Q: What does DFT (PBEsol) give for orthorhombic CN3Ti4 [Pmmm, #47] ((001) plane strained biaxially by +3%)?
A: The DOS near EF (about ±0.2 eV) is 0.388 states/eV per atom, the strain-induced change in total energy is 29.47 meV atom⁻¹ and the mean in-plane stress (negative in compression) is 16.43 GPa.

Task: estimate the SevenNet-0 (machine-learned potential) result for monoclinic AlGa2In3N6 [Cm, #8] (under uniaxial strain of -0.5% in the [001] direction).
Answer: cell volume per atom 14 Å^3/atom

Q: What does DFT (PBEsol) give for TaSb2VO10 [Amm2]?
A: The cell volume per atom is 16 Å^3/atom.

Q: What does DFT (PBEsol) give for Cd6Se5Te [R3]?
A: The calculated band gap Eg is 0.5 eV.